Simulation summary

Mn2FeCoNi8 [Fmmm] by PBEsol (remark: not the ground state) -> energy relative to the composition-weighted average of MnCoNi4 and MnFeNi4 in their Pmmm forms -5.170 meV per atom, VRH Poisson's ratio 0.270, longitudinal sound velocity vl (polycrystalline) 5.999 km/s, vt (polycrystal) 3.367 km/s, elastic Debye temperature θD 508.7 K